Computed values

formula; space group; system; theory; result; lab value
W6Mo; P-1; -; r2SCAN; "lattice parameter along the a axis 2.742 angstrom; b-axis length 4.481 angstrom; lattice parameter c 9.364 angstrom; density ρ 17.92 g/cc; average nearest-neighbor distance 2.738 angstrom; mean nearest-neighbour (NN) distance of molybdenum for a coordination number of 8 2.740 angstrom"; -
211 MAX phase V2AlC; -; Si atom occupying an Al lattice site (Si_Al), 1 in 8; r2SCAN; "lattice parameter along the a axis 2.887 angstrom; lattice parameter c 13.00 angstrom; average bond length at the dopant site (12 nearest neighbors) 2.772 angstrom; lattice volume change on a per-atom basis -0.835 %"; -
ordered Ga0.4Al0.6As; Cm; -; r2SCAN; "lattice parameter along the a axis 6.950 angstrom; b-axis length 4.013 angstrom; lattice parameter c 16.53 angstrom; density ρ 4.328 g/cc; average nearest-neighbor distance 2.455 angstrom; cell angle beta (conventional cell) 98.06 °"; -
ordered SnSe0.25S1.75; P3m1; -; PBE+D3(BJ); "lattice parameter along the a axis 7.379 angstrom; lattice parameter c 5.833 angstrom; density ρ 4.698 g/cc; average nearest-neighbor distance 2.595 angstrom; mean interlayer spacing ⟨d⟩ 5.833 angstrom"; -
B4N3As; Pmm2; -; r2SCAN; "lattice parameter along the a axis 2.775 angstrom; b-axis length 5.631 angstrom; lattice parameter c 3.911 angstrom"; -
WMoO6; P4mm; V substituting for W, 1 in 4; PBEsol; "lattice parameter along the a axis 5.267 angstrom; lattice parameter c 3.996 angstrom; average bond length at the dopant site (5 nearest neighbors) 1.819 angstrom; lattice volume change on a per-atom basis -0.586 %"; -
PbSn4Se5; I4/mmm; -; r2SCAN; "lattice parameter along the a axis 4.278 angstrom; lattice parameter c 30.26 angstrom; density ρ 6.458 g/cc; average nearest-neighbor distance 2.985 angstrom; min. internuclear distance 2.966 angstrom"; -
ordered Cd0.25Hg0.75Te; Pmm2; -; r2SCAN; "lattice parameter along the a axis 4.658 angstrom; b-axis length 18.69 angstrom; lattice parameter c 6.530 angstrom"; -
ordered Cs0.25Rb0.75Au; P4/mmm; -; LDA; "lattice parameter along the a axis 5.591 angstrom; lattice parameter c 7.871 angstrom"; -
Ni2B; I4/mcm; -; r2SCAN; "lattice parameter along the a axis 4.929 angstrom; lattice parameter c 4.214 angstrom; density ρ 8.318 g/cc; average nearest-neighbor distance 2.111 angstrom; min. internuclear distance 2.107 angstrom"; a = 4.99, c = 4.245 Å (CuAl2 type (C16), X-ray diffraction), density = 8.05 g/cm³ (tetragonal, theoretical density from lattice)
Mg3CdZn4S8; Pm; -; PBE; "lattice parameter along the a axis 6.852 angstrom; b-axis length 3.957 angstrom; lattice parameter c 12.96 angstrom; cell angle beta (conventional cell) 90.22 °"; -
In2AlAsSb2; F222; -; r2SCAN; "lattice parameter along the a axis 3.159 angstrom; b-axis length 7.838 angstrom; lattice parameter c 23.89 angstrom; density ρ 6.457 g/cc; average nearest-neighbor distance 2.801 angstrom; mean nearest-neighbour (NN) distance of indium for a coordination number of 6 3.029 angstrom"; -